DFT results

compound  case  theory  remark  transition-state energy relative to the adsorbed reactant [eV]  reverse activation barrier from the separately adsorbed products [eV]  ΔETS relative to the clean surface (gas-phase reference for both) [eV]
CH3OH* → CH2OH* + H* on Ir(211) already carrying 12.8 × 10¹⁴ F adatoms/cm²  1.09 nm² cell  r2SCAN+rVV10//rev-vdW-DF2  the same calculation in rev-vdW-DF2 missed its lab check on clean surfaces' barriers  0.50  0.45  -0.23